1. In_Si in CoSi(100) (Co/Si-terminated, site depth 3.0 Å): rev-vdW-DF2 (remark: this method missed its lab check on pure metals) ΔE$_{seg}$ (this site minus the equivalent site at 4.4 Å depth) -0.07 eV
2. Ge, B-vacancy complex, at the measured lattice, charge 0, spin 1/2, about Cs symmetry, nucleus: Ge with 4 Ge at 2.45 to 2.46 Å, 6.26 Å from the atom with the most spin, mean of 2 alike: DD-PBE0 on HSE06 geometries (remark: sensitive to the k-mesh) local spin population from Voronoi analysis 0.019 electrons